First-principles data

tetragonal ZrTiPd2Cu2Al2 (P-4m2, No. 115), neutral copper-on-palladium antisite defect (Cu(Pd)), 32-atom cell, from the pure elements; optPBE-vdW (remark: doubtful: it includes the strain energy of another functional's geometry); E_f 0.81 eV
triclinic Al7P4As3 (P1, No. 1), neutral phosphorus vacancy (V(P)) (site 2 of 2), 28-atom cell; HSE06; theoretical largest gap near E_F 0.761 eV; theoretical highest occupied to lowest unoccupied eigenvalue gap 0.430 eV; total spin magnetic moment of the cell 1 μ_B; largest atomic spin magnetic moment 0.050 μ_B